Computed values

Formula & Space group & System & Method & Average volume per atom [Å³/atom] \\
\hline
Cs2F6LiN & Fm-3m, cubic & under an applied pressure of 3 GPa & DFT-PBEsol & 13.9 \\